{"formula": "MgMn₂O₆Sn", "sg": "R3, no. 146", "xc": "r2SCAN+U+rVV10", "V/N [Å³/atom]": 10.7}
{"formula": "Ir₄Ta₁₁", "sg": "P4₂/mnm, no. 136", "xc": "DFT-r2SCAN", "E_form [eV atom⁻¹]": -0.52}
{"formula": "AgGaS₄Zn₂", "sg": "I-42m, no. 121", "xc": "DFT-r2SCAN", "density ρ [g/cm3]": 4.42, "energy relative to the most stable decomposition products [meV/atom]": 10, "E_coh per atom [eV atom⁻¹]": 3.34}
{"formula": "Cu₃GeS₄", "sg": "I-42m, no. 121", "xc": "r2SCAN+rVV10", "modulus of rigidity [GPa]": 34, "Young's modulus (Y) [GPa]": 90}
{"formula": "Ca3NBr3", "sg": "P21/m", "xc": "DFT-r2SCAN", "modulus of rigidity [GPa]": 22, "Young's modulus (Y) [GPa]": 53}
{"formula": "B₂CeRu₃", "sg": "P6/mmm, no. 191", "case": "(21-31)-oriented surface", "xc": "DFT-r2SCAN", "electron work function [eV]": 3.92}
{"formula": "L11 CuNi", "sg": "R-3m, no. 166", "xc": "DFT-r2SCAN", "remark": "the magnetic order is undecided", "site magnetic moment (max.) [μ_B]": 0.46, "net magnetization [T]": 0.00, "Fermi-level spin polarization magnitude [%]": 0.00, "energy advantage of parallel spin alignment over the best alternative arrangement [meV per magnetic atom]": -3}
{"formula": "wolframite-type gallium tantalate", "sg": "P2/c, no. 13", "case": "Li interstitial", "xc": "the study of a defect (r2SCAN, against HSE06's band edges, with one trapped carrier's self-interaction removed)", "defect formation energy for a midgap Fermi level, minimized over the allowed atomic chemical potentials [eV]": -0.09, "midgap interstitial formation energy E_form relative to the elemental phase [eV]": -2.24}
{"formula": "V5InC2", "sg": "Immm", "case": "(015) surface", "xc": "DFT-r2SCAN", "γ_surf [J/m²]": 2.25}
{"formula": "AgLa₅S₈", "sg": "I-4, no. 82", "xc": "r2SCANh", "V/N [Å³/atom]": 23.8}
{"formula": "barium tetragermanate", "sg": "P321, no. 150", "case": "Be at the Ge position", "xc": "r2SCAN, against HSE06's band edges", "EC − ED [eV]": 3.65}
{"formula": "Co₃Ga₂Ge₂", "sg": "R-3m, no. 166", "case": "(01-18)-oriented surface, treated as non-magnetic", "xc": "r2SCAN+rVV10", "electron work function [eV]": 4.82}
{"formula": "Ho₂I₂Si", "sg": "R-3m, no. 166", "xc": "r2SCAN+D4", "modulus of rigidity [GPa]": 15, "Young's modulus (Y) [GPa]": 38}
{"formula": "LiPd₃Si₂", "sg": "P2₁/m, no. 11", "case": "(101)-oriented surface", "xc": "DFT-r2SCAN", "remark": "perhaps lowered by a distortion", "γ_surf [J/m²]": 0.89}
{"formula": "As₃Ni₅Sr", "sg": "Cmcm, no. 63", "xc": "DFT-r2SCAN", "bulk modulus K [GPa]": 133}
{"formula": "N₂UZr", "sg": "R-3m, no. 166", "case": "anion: N", "xc": "r2SCAN+rVV10", "hydrolysis energy (forming NH₃) [eV per H₂O]": -1.88}
{"formula": "Cd₂SiTe₄", "sg": "I-4, no. 82", "case": "(100)-oriented surface", "xc": "DFT-r2SCAN", "γ_surf [J/m²]": 0.43}
{"formula": "RbKTeO3", "sg": "P-3", "xc": "DFT-r2SCAN", "depth of the electron polaron state below the conduction band minimum [eV]": 1.54, "electron self-trapping energy [eV]": 0.59, "Te-site electron polaron level below the conduction band edge [eV]": 1.54}
{"formula": "LaCu2Ga2", "sg": "I4/mmm", "xc": "r2SCAN+rVV10", "bulk modulus K [GPa]": 96}
{"formula": "AlGa₇Mo₈O₃₂", "sg": "Fmm2, no. 42", "xc": "r2SCAN+U", "density ρ [g/cm3]": 5.89, "energy relative to the most stable decomposition products [meV/atom]": 23}
{"formula": "NS₃Tb₃", "sg": "Pnma, no. 62", "xc": "DFT-HSE06", "remark": "4f levels left out", "theoretical direct gap Eg^dir [eV]": 2.26, "bandgap calculated with spin–orbit coupling (SOC) [eV]": 2.23}
{"formula": "Hf₄N₄Ta", "sg": "I4/m, no. 87", "xc": "DFT-PBEsol", "bulk modulus K [GPa]": 264}
{"formula": "AuCuGa₂O₄", "sg": "P-6m2, no. 187", "case": "(11-20)-oriented surface", "xc": "DFT-r2SCAN", "γ_surf [J/m²]": 1.15}
{"formula": "NiAs-type chromium antimonide", "case": "(10-11)-oriented surface", "xc": "DFT-r2SCAN", "γ_surf [J/m²]": 1.11}